DFT results

When Ca substituting for Cd in CdIn2O4 (space group I41/amd) (1 in 4) is calculated with GGA-PBEsol, the theoretical widest gap near the Fermi level is 1.208 eV and the theoretical gap between filled and empty levels is 1.208 eV.